Calculations on CaTi3Bi4 [Fmmm] with DFT-r2SCAN yield a shear modulus of 39.6 GPa, a modulus of elasticity of 97.7 GPa, a Poisson ratio of 0.23, a density of 8.68 g/cc, a K of 61.0 GPa and a universal elastic anisotropy index of 0.13. Calculations on C₁₁H₁₁NO₄ [P2₁, No. 4] with r2SCAN+rVV10 shifted to the HSE06 gap yield a long-wavelength index of refraction of 1.69, an ion-clamped dielectric constant of 2.87, a 589 nm refractive index of 1.72, a long-wavelength birefringence of 0.182, a birefringence (λ = 589 nm) of 0.200 and a V-number of 33.